Calculated properties

Within r2SCAN+U, trigonal KPuMo$_{2}$O$_{8}$ in P$\bar{3}$m1, #164 is found to have an electrons per atom (filled shells, K 3p) of 6.0, a band centre from the valence band top (filled shells, K 3p) of -13.67 eV, an electrons per atom (filled shells, Pu 6d) of 1.1, a band centre from the valence band top (filled shells, Pu 6d) of -5.32 eV, an electrons per atom (filled shells, Pu 5f) of 5.2 and a band centre from the valence band top (filled shells, Pu 5f) of -0.81 eV.